First-principles data

PBE0-D3(BJ) on r2SCAN+rVV10 geometries gives the reaction Y-O + NH3 → Y-NH2 + H-O of one molecule with one Y-O bond in amorphous Y2O3 (at one 2.21 Å bond picked as typical, with the attacked Y bonded to 6 O, and the leaving O to 4 Y at angles of 94°, 106° and 132° to the bond) (remark: a learned potential made the glass; the highest of 2 saddles; the attacked bond doesn't fully break) a calculated Γ-point band gap of the cell at the transition state of 5.55 eV.
LAK on r2SCAN geometries gives a Zn atom (bonded to 4 O; to 5 O without the defect; 1.99 Å from the defect) at an O vacancy with two H 2.2 and 4.7 Å away (charge +2; as one H on metal and a hydroxyl; the missing O was bonded to 2 In, 1 Ga and 1 Zn; the metals nearest to the vacant site are Zn at 2.0 Å, Ga at 2.1 Å, In at 2.5 Å, In at 2.9 Å and Ga at 3.2 Å) in amorphous In-Ga-Zn oxide (In:Ga:Zn = 1:2:1) (remark: such values missed their lab check; a learned potential made the glass) a ⁶⁷Zn C_Q of -14.6 MHz.